Simulation summary

GGA-PBEsol run on orthorhombic Ga2AlAs3 [Cmc21], ordered Cmc21 structure with 56% unlike-atom pairs finished: energy relative to the Cmc21 order with 33% unlike pairs = 1.363 meV/atom